Compound; Case; Method; Remark; Result
Cu(CH3C(O)CHC(CH2)O)(P(CH3)3) adsorbed on Al/Cu-terminated θ-CuAl2(101); -; r²SCAN+rVV10//rev-vdW-DF2; "the same calculation in rev-vdW-DF2 missed its lab check; some starts fell apart, so it may be short-lived"; formation energy (against Cu(s), CH4(g), H2O(g), PH3(g) and H2(g)) 5.02 eV
bilayer of HfSSe (Se-Hf-S from the bottom) on HfSSe (S-Hf-Se from the bottom) sliding from AbC AcB to AbC BaC stacking; anion positions in capital letters, lowest atomic plane first; optB86b-vdW; "the same calculation in r2SCAN+rVV10 missed its lab check; sensitive to the choice of valence shells"; width of a shear domain wall (Frenkel-Kontorova model) 4.39 nm